Computed values

CGe5SiSn [Cm, no. 8] by HSE06 -> theoretical band gap 0.00 eV
KLiCu2Cl4 [I222], (100) surface, 12.7 Å film by PBEsol -> theoretical band gap 2.44 eV
F4MnZn(010) slab [P21/c, no. 14], t_film = 4.8 Å by HSE06 (remark: not the ground state) -> theoretical band gap 4.37 eV
K2CdGeSe4 [I-4], (100) surface, 11.3 Å film by HISS -> theoretical band gap 2.88 eV